DFT results

1. Ni2Si (Pnma), Cd diffusion by exchange with a vacancy, on Ni's site, paired with a vacancy of Ni, axes b < a < c: RPBE on r2SCAN geometries (remark: the same calculation in r2SCAN missed its lab check) extrinsic diffusion activation energy (fixed vacancy concentration) 0.92 eV
2. NbAl3 (I4/mmm), Cd diffusion by exchange with a vacancy, on Al's site, paired with a vacancy of Al: RPBE on r2SCAN geometries (remark: the same calculation in r2SCAN missed its lab check) extrinsic diffusion activation energy (fixed vacancy concentration) 0.92 eV
3. Ti2AlN (P63/mmc), Ca migration by the vacancy mechanism, on Al's site, paired with a vacancy of Al: RPBE on r2SCAN geometries (remark: the same calculation in r2SCAN missed its lab check) extrinsic diffusion activation energy (fixed vacancy concentration) 0.52 eV
4. ZrB2 (P6/mmm), Rh diffusion by exchange with a vacancy, on Zr's site, paired with a vacancy of Zr: RPBE on r2SCAN geometries (remark: the same calculation in r2SCAN missed its lab check; may not be converged with the cell's size) extrinsic diffusion activation energy (fixed vacancy concentration) 4.12 eV
5. TiSi2 (Cmcm), In diffusion by exchange with a vacancy, on Si's site, paired with a vacancy of Si, axes a < c < b: PBEsol on r2SCAN geometries (remark: the same calculation in r2SCAN missed its lab check) extrinsic diffusion activation energy (fixed vacancy concentration) 0.51 eV
6. MoN (Pnma), Na migration by the vacancy mechanism, on Mo's site, paired with a vacancy of Mo, axes b < c < a: optB86b-vdW on r2SCAN geometries (remark: the same calculation in r2SCAN missed its lab check; the perfect host can distort, which makes this less sure; a structure wasn't relaxed in its final electronic state) extrinsic diffusion activation energy (fixed vacancy concentration) 2.72 eV
7. Mo3Al (Pm-3n), Mg diffusion by exchange with a vacancy, on Mo's site, paired with a vacancy of Mo: optB86b-vdW on r2SCAN geometries (remark: the same calculation in r2SCAN missed its lab check; an upper bound) extrinsic diffusion activation energy (fixed vacancy concentration) 2.62 eV
8. WSi2 (I4/mmm), Sc diffusion by exchange with a vacancy, on W's site, paired with a vacancy of W: PBEsol on r2SCAN geometries (remark: the same calculation in r2SCAN missed its lab check; may not be converged with the cell's size; an upper bound) extrinsic diffusion activation energy (fixed vacancy concentration) 6.62 eV
9. RhSi (Pnma), Mg diffusion by exchange with a vacancy, on Si's site, paired with a vacancy of Si, axes b < a < c: DFT-r2SCAN (remark: this method missed its lab check) extrinsic diffusion activation energy (fixed vacancy concentration) 0.76 eV
10. CuAl2 (I4/mcm), La diffusion by exchange with a vacancy, on Al's site, paired with a vacancy of Al: DFT-r2SCAN (remark: this method missed its lab check; an upper bound) extrinsic diffusion activation energy (fixed vacancy concentration) 0.60 eV
11. IrSi (Pnma), Sb migration by the vacancy mechanism, on Si's site, paired with a vacancy of Si, axes b < a < c: RPBE on r2SCAN geometries (remark: the same calculation in r2SCAN missed its lab check; an upper bound) extrinsic diffusion activation energy (fixed vacancy concentration) 0.96 eV
12. IrAl (Pm-3m), Mn migration by the vacancy mechanism, on Al's site, paired with a vacancy of Al: PBEsol on r2SCAN geometries (remark: the same calculation in r2SCAN missed its lab check) extrinsic diffusion activation energy (fixed vacancy concentration) 3.12 eV
13. NbN (P-6m2), Ga diffusion by exchange with a vacancy, on N's site, paired with a vacancy of N: optB86b-vdW on r2SCAN geometries (remark: the same calculation in r2SCAN missed its lab check) extrinsic diffusion activation energy (fixed vacancy concentration) 2.68 eV
14. RuAl (Pm-3m), Y diffusion by exchange with a vacancy, on Al's site, paired with a vacancy of Al: DFT-r2SCAN (remark: this method missed its lab check; a structure wasn't relaxed in its final electronic state; an upper bound; the vacancy wasn't relaxed in its final electronic state) extrinsic diffusion activation energy (fixed vacancy concentration) 3.11 eV
15. Ta2AlC (P63/mmc), Mg diffusion by exchange with a vacancy, on Al's site, paired with a vacancy of Al: PBEsol on r2SCAN geometries (remark: the same calculation in r2SCAN missed its lab check) extrinsic diffusion activation energy (fixed vacancy concentration) 0.87 eV
16. PtAl2 (Fm-3m), Ga diffusion by exchange with a vacancy, on Al's site, paired with a vacancy of Al: PBEsol on r2SCAN geometries (remark: the same calculation in r2SCAN missed its lab check) extrinsic diffusion activation energy (fixed vacancy concentration) 0.90 eV